First-principles data

Calculations on Ti$_3$GaC$_2$ MAX phase with HSE06 hybrid DFT yield an elastic constant C33 of 330.6 GPa, an elastic constant C44 of 135.9 GPa, a Poisson's ratio (Hill average) of 0.178, a longitudinal speed of sound in a polycrystal of 8.373 km/s, a transverse speed of sound in a polycrystal of 5.242 km/s and an elastic Debye temperature of 743.6 K. Calculations on Mg$_2$Hg$_4$Se$_5$S (#8) with r2SCAN meta-GGA yield a volume of 27.7 Å³ per atom. Calculations on Cd$_3$SeS$_2$ (#36) with B3LYP (remark: doubtful: it includes the strain energy of another functional's geometry) yield an energy of mixing from CdS and CdSe in the P63mc structure of 2.880 meV/atom. With GGA-PBEsol, we obtain for SiC3O8 (C2) (remark: doubtful: the cell and its end members may not have kept one structure) an energy of mixing from SiO2 and CO2 in the P1 structure of 19.89 meV/atom.